DD-r2SCAN run on monoclinic HfO2 (P21/c), Te on O's site, on the O site with 3 Hf neighbours at a mean 2.08 Å, net spin 1 μB at charge +3 and 0 μB at charge +2, in a metastable form at charge +3 (remark: it has rearranged away from the named sites; one charge is never the lowest (negative U); the host also self-traps holes; such barriers missed their lab check, and real ones can be far lower) finished: classical hole-capture energy barrier from the crossing of the configuration-coordinate curves, initial charge +2 = 0.52 eV, Marcus-theory energy barrier to hole capture, initial charge +2 = 0.40 eV